Computed values

We ran DFT-r2SCAN on Co3Pt intermetallic (P2/m, monoclinic) and found that its density is 12.79 g/cm³, its energy above competing phases is 77 meV/atom, its cohesive energy is 5.00 eV/atom and its states at Fermi level is 0.73 per eV per atom.
We ran DFT-r2SCAN on Hf4N10Sc2TaTi (Cm, monoclinic) and found that its density is 9.32 g/cm³, its cohesive energy is 7.04 eV/atom and its states at Fermi level is 0.055 per eV per atom.
We ran DFT-r2SCAN on zirconium palladium antimonide (ZrPdSb) (Pnma, orthorhombic) and found that its density is 8.97 g/cm³, its energy above competing phases is 29 meV/atom, its cohesive energy is 4.92 eV/atom and its states at Fermi level is 0.41 per eV per atom.
When strontium metasilicate (Cmcm, orthorhombic) is calculated with r²SCAN+rVV10, the energy of formation is -3.31 eV/atom. Experimentally, SrSiO3 (C2/c) has a formation enthalpy of -1633.9 kJ/mol (298 K).
We ran DFT-HSE06 on La2NaO8Rb4Ta (Cmce, orthorhombic) and found that its theoretical least direct gap is 4.30 eV.
When scandium hafnium zirconium germanide (Sc2Hf2ZrGe3) (Cmcm, orthorhombic) is calculated with DFT-r2SCAN, the energy of formation is -0.82 eV/atom.
When Ru3Be intermetallic (R-3m, rhombohedral) is calculated with DFT-r2SCAN, the density is 10.37 g/cm³, the energy above competing phases is 227 meV/atom, the cohesive energy is 5.62 eV/atom and the states at Fermi level is 0.95 per eV per atom.
We ran r²SCAN+rVV10 on HgInGaSnP4 (I-4) and found that its density is 5.47 g/cm³, its energy above competing phases is 30 meV/atom and its cohesive energy is 3.21 eV/atom.